wurtzite aluminium nitride, complex of Zr replacing Al and S replacing N, charge -1, spin 1/2, about C1 symmetry, nucleus: Al with 4 N at 1.83 to 1.91 Å, 3.12 Å from the atom with the most spin
functional: hybrid DFT (HSE06)
remark: the ground state is unsure
aluminum-27 nuclear quadrupole coupling eQV_zz/h: -5.34 MHz
quadrupole asymmetry parameter: 0.58
net spin within the atom's Voronoi cell: 0.001 electrons
local s-channel spin population (PAW-sphere projection): 0.001 electrons
p contribution to the site's PAW-sphere spin magnetisation: 0.001 electrons